First-principles data

r²SCAN on r²SCAN+rVV10 geometries gives a (100)-oriented freestanding β-Ga2O3 (C2/m) film 6 cation layers thick (indexed on a 12.2 × 3.0 × 5.8 Å cell, 2×1 cell, bare, doped with 1 Sn for Ga and 1 N for O per 35 Å² cell, dopants in the second cation layer) (remark: not checked against measurements) a solution energy (taking up rutile SnO2 and NH3 and giving off β-Ga2O3 and H2O) of 1.808 eV per Sn and a vacuum-level step change ΔΔE_vac (doped minus undoped, dopant side minus opposite side) of -0.22 eV.